Computed values

With r²SCAN, we obtain for ordered ZnSe0.2S0.8 (space group I-4m2) a cell volume per atom of 20.2 A^3/atom.